## vacant O site near the interface of orthorhombic-phase Hf0.5Zr0.5O2(100) on amorphous SiO2, 5.7 Å from interface 2 on the o-Hf0.5Zr0.5O2 side, site with 2 Hf and 1 Zr neighbours
HSE results
remark: one site in one model; this method missed its lab check
effective Hubbard correlation energy U of the defect at charge -1: -0.13 eV

## wurtzite GaN with Yb on 33.3% of the cation sites, stress-free, one quasi-random Ga32Yb16N48 cell, single domain
r²SCAN+rVV10 results
remark: this method missed its lab check
piezoelectric tensor component d33: 15.6 pm/V
piezoelectric tensor component d31: -6.5 pm/V
piezoelectric tensor component d15: -4.6 pm/V
d33,f (clamped film, along c): 8.44 pm/V

## a-InGaZnO4 at a low density of 5.53 g/cm³, O atom (bonded to 2 In and 2 Ga; 3.17 Å from the defect) at an O vacancy (charge 0; the missing O was bonded to 2 In and 1 Zn; nearest metals In at 1.6 Å, In at 1.9 Å, Zn at 3.4 Å, Zn at 3.4 Å and Zn at 3.5 Å)
r²SCAN results
remark: such values missed their lab check; a learned potential made the glass; the sign means little, as η is near 1
¹⁷O C_Q: 2.45 MHz
quadrupolar asymmetry parameter ηQ: 0.93

## the gas-phase dissociative electron attachment e⁻ + HfCl4(PH3) → HfCl3(PH3)⁻ + Cl
B2GP-PLYP-D3(BJ)//ωB97X-D3(BJ) results
remark: not checked against measurements; a ground state's spin is unsure
0 K thermochemical threshold energy: 4.17 eV

## rutile GeO2 (space group P42/mnm, No. 136), V_O-Ga_Ge associate, in the q = +1 charge state
r²SCAN results
remark: such values missed their lab check
initial-state O 1s core-level binding energy shift relative to pristine bulk, averaged over 2 atoms at 2.9 Å from the defect center (highest value among 3 inequivalent site types at that distance): 0.64 eV
Ge 2p initial-state CLS (binding-energy scale, perfect-crystal reference) of one atom at a distance of 2.9 Å from the defect centre: 0.68 eV
mean initial-state O 1s binding energy shift of 2 atoms at 3.5 Å from the defect centre, relative to the pristine crystal: 0.67 eV
Ge 2p initial-state CLS (binding-energy scale, perfect-crystal reference) of one atom at a distance of 3.6 Å from the defect centre: 0.01 eV
O 1s initial-state CLS (binding-energy scale, perfect-crystal reference) of one atom at a distance of 3.7 Å from the defect centre: 0.49 eV
O 1s initial-state CLS (binding-energy scale, perfect-crystal reference) of one atom at a distance of 4.2 Å from the defect centre: 0.63 eV

## perovskite SrTiO3 supercell of 4 formula units with 1 Ti replaced by Sc and another 1 by Ta, zero-stress geometry in P1, lowest-energy atomic arrangement found, axes chosen so that apc ≤ bpc ≤ cpc
GGA-PBEsol results
remark: the same calculation in r2SCAN+rVV10 missed its lab check; functionals disagree on how polar it is; the cell is polar, so this may be a frozen ferroelectric's response; omits the quantum motion that keeps real SrTiO3 non-polar
a-axis soft-mode frequency: 113 cm-1
soft-mode frequency along the b axis: 31 cm-1
soft-mode frequency (E ∥ c): 110 cm-1
fraction of the a-axis ionic permittivity due to the soft mode: 0.11
ratio of the soft-mode dielectric strength to the ionic permittivity along b: 0.15
Δε_soft/ε_ion along c: 0.33

## K adatom defect on a suspended 1T-SnS2 monolayer
HSE results
remark: a shallow level, mostly set by the cell's size; depends on the cell's size; such values missed their lab check
(0/+) thermodynamic transition level above the valence band edge: 2.13 eV
(0/+) thermodynamic transition level below the conduction band edge: 0.40 eV
CTL (+1/0) w.r.t. vacuum: -5.31 eV

## Au (space group Fm-3m, No. 225), unsupported 0.73-nm-thick nanosheet with (110) faces, made, 5 monolayers
PBEsol on rescaled r²SCAN geometries results
remark: this method missed its lab check on elements' work functions
electron work function: 5.08 eV

## reaction CO* → C* + O* on Ni/Si-terminated NiSi(010) (axes b < a < c)
harmonic transition-state theory on RPBE//rev-vdW-DF2 results
log10(k1/s⁻¹), forward step, T = 200 °C: -3.1
log10(k1/s⁻¹), forward step, T = 300 °C: -0.5
log10(k1/s⁻¹), forward step, T = 400 °C: 1.3
log10(k_rev/s⁻¹) at 300 °C, per site at unit coverages: -4.8
log10 of the reactive sticking coefficient at 300 °C: -9.0

## reaction Mo(OH)* → Mo* + OH* on Si-terminated hexagonal MoSi2(10-11)
RPBE//rev-vdW-DF2 results
remark: this method puts whole depositions too far uphill
reaction energy E_rxn, non-interacting separate adsorbates: 0.60 eV

## sublimation Al2(C8H15N2)2(Me)4(s) → Al2(C8H15N2)2(Me)4(g) (C8H15N2 has SMILES CC(C)(C)N=C1CCC[N-]1), molecular solid, space group: P21/c, formula units per primitive cell: 4
r²SCAN+rVV10//rev-vdW-DF2 results
remark: the same calculation in rev-vdW-DF2 missed its lab check on differences between like compounds
static-lattice sublimation energy: 151.6 kJ mol⁻¹
sublimation enthalpy at 298 K from the static energy with a −2RT correction: 146.6 kJ mol⁻¹

## α-cristobalite SiO2 (101) with silanol number αOH = 4.9 nm⁻² (single silanols), N atom (in a molecule with no bond to the surface; bonded to H and 2 C; accepting an H bond from O) of intact adsorbed HNMe2, adsorption density 0.61 nm⁻²
PBEsol ΔSCF on r²SCAN+rVV10 geometries results
remark: not checked against measurements
core-level N 1s binding-energy shift (relative to N bonded to H and 2 C in gaseous HNMe2): 0.33 eV

## gas-phase dissociation C2HF3 → CHF=CF + F, parent molecule: trifluoroethylene
ωB97M-V//ωB97X-D3(BJ) results
remark: not checked against measurements
0 K bond dissociation energy: 5.54 eV

## a 6-atom Ti cluster on bare TiN(100), lowest form found, unreacted with the surface
RPBE results
remark: the same calculation in r2SCAN+rVV10 missed its lab check; a larger cell may hold a lower, longer shape; its magnetic state differs between methods
energy released per atom when isolated adatoms aggregate into the cluster (positive if exothermic): 1.42 eV
ΔE for detaching one adatom to infinite separation on the surface: 2.05 eV
E_form per atom (vs. bulk metal): 0.94 eV
cluster binding energy per atom with respect to atoms in vacuum (> 0 if bound): 3.88 eV
fragmentation energy into adsorbed clusters of 4 and 2 atoms: 1.87 eV
fragmentation energy into adsorbed clusters of 3 and 3 atoms: 2.91 eV

## GaN, B_Ga, charge 0, atom: N with 1 B at 1.66 Å and 3 Ga at 2.00 Å, 1.7 Å from the defect
HSE06 ΔSCF on r²SCAN geometries results
remark: such values missed their lab check
binding-energy shift of the N 1s photoemission peak from its position in the defect-free material: 0.20 eV

## interstitial hydrogen near the interface between amorphous Al2O3 and the underlying amorphous In3GaZn2O8, on the a-In3GaZn2O8 side, 0.5 Å from interface 1, bonds: 1 O at charge +1, 1 Ga and 1 Zn at charge -1
HSE results
remark: one site in one model; one charge is only metastable; this method missed its lab check
(+1/-1) charge transition level above the a-Al2O3 VBM: 3.70 eV
trap depth below the conduction band of amorphous Al2O3, +1/-1 transition: 1.74 eV